DFT results

DFT-r2SCAN predicts that Cu9Ag (space group Cmmm) has a R(450 nm) of 57 %, a R(550 nm) of 66 %, a R(633 nm) of 71 % and a R(650 nm) of 73 %. DFT-r2SCAN predicts that BaCa5Ag6 (space group Cmmm, orthorhombic) has a R(450 nm) of 51 %, a R(550 nm) of 53 %, a R(633 nm) of 47 % and a R(650 nm) of 47 %. DFT-r2SCAN gives CuAu5Si (space group P4/mmm, tetragonal) a R(450 nm) of 53 %, a R(550 nm) of 70 %, a R(633 nm) of 79 % and a R(650 nm) of 79 %. DFT-r2SCAN predicts that Sr2Pd5Si3 (space group Ibam, orthorhombic) has a R(450 nm) of 46 %, a R(550 nm) of 59 %, a R(633 nm) of 67 % and a R(650 nm) of 68 %. DFT-r2SCAN predicts that Nb3RhC (space group Cmcm, orthorhombic) has a R(450 nm) of 52 %, a R(550 nm) of 56 %, a R(633 nm) of 59 % and a R(650 nm) of 59 %. DFT-r2SCAN gives ZrReSi (space group P-62m, hexagonal) a R(450 nm) of 54 %, a R(550 nm) of 53 %, a R(633 nm) of 51 % and a R(650 nm) of 51 %. DFT-r2SCAN gives Ir2CrAl (space group I4/mmm, tetragonal) a R(450 nm) of 57 %, a R(550 nm) of 57 %, a R(633 nm) of 56 % and a R(650 nm) of 56 %. DFT-r2SCAN predicts that CaLaIr4Ga4 (space group P4/mmm) has a R(450 nm) of 48 %, a R(550 nm) of 48 %, a R(633 nm) of 51 % and a R(650 nm) of 52 %. r²SCAN+rVV10 predicts that La2GaP (space group Cmcm, orthorhombic) has a R(450 nm) of 38 %, a R(550 nm) of 40 %, a R(633 nm) of 37 % and a R(650 nm) of 37 %. DFT-r2SCAN gives Au7In2Bi (space group Cmmm, orthorhombic) a R(450 nm) of 66 %, a R(550 nm) of 69 %, a R(633 nm) of 71 % and a R(650 nm) of 71 %. DFT-r2SCAN predicts that Sr3Cu2Si4 (space group C2/m, monoclinic) has a R(450 nm) of 33 %, a R(550 nm) of 38 %, a R(633 nm) of 39 % and a R(650 nm) of 39 %. DFT-r2SCAN gives Cu6AuZn (space group P-6m2, hexagonal) a R(450 nm) of 63 %, a R(550 nm) of 71 %, a R(633 nm) of 76 % and a R(650 nm) of 77 %.